Computed values

[HSE] KCuS (space group No. 63): ΔHf = -0.84 eV/atom
[LDA] Mn2AlGe (space group I4mm): ΔHf = -0.21 eV/atom
[LDA] Hf2Ge (space group No. 140): ΔHf = -0.73 eV/atom
[GGA-PBEsol] Ga5P4As (space group R3m): ΔHf = -0.38 eV/atom
[r²SCAN] InAlAsBi (space group No. 59) (remark: doubtful: it includes the strain energy of another functional's geometry): ΔHf = -0.05 eV/atom
[HSE] Ca2ZnCdSi2 (space group C2/m): ΔHf = -0.40 eV/atom
[HSE] SnGe4O9 (space group C2): ΔHf = -1.59 eV/atom
[MACE-MPA-0 (machine-learned potential)] ordered W0.625Mo0.375 (space group No. 123): ΔHf = 0.00 eV/atom
[GGA-PBEsol] RbKSb2S4 (space group No. 5): ΔHf = -0.75 eV/atom
[HSE] La3ZnGa2 (space group P4/mmm): ΔHf = -0.54 eV/atom
[MS1] Lu2HfZrN2O4 (space group No. 5) (remark: doubtful: it includes the strain energy of another functional's geometry): ΔHf = -2.83 eV/atom
[rVV10] In3Ga3SSe5 (space group Cm): ΔHf = -0.53 eV/atom